First-principles data

Cs$_{2}$CaSnO$_{4}$ (cesium calcium tin oxide) (P2/m, #10) by DD-RSH-CAM -> calculated smallest direct gap 4.769 eV
CdB$_{2}$O$_{4}$ (I4/m, #87), -2.4% uniaxial strain along [001] by evGW@r2SCAN -> calculated smallest direct gap 6.626 eV